Computed values

orthorhombic MoScO4(010) surface in Pbcn, terminated by 2 O, with Mo beneath, from the bulk band edges; hybrid DFT (HSE06); CBM depth below vacuum: 3.97 eV